Calculated properties

Crystal	Space group	Functional	Lowest optical phonon at the zone centre (negative if imaginary) [cm⁻¹]
SnSb4Te7	P-3m1	rVV10	17.90
ordered GaTe0.75Se0.25	P3m1	PET-OMat-S+D3(BJ) (machine-learned potential)	18.27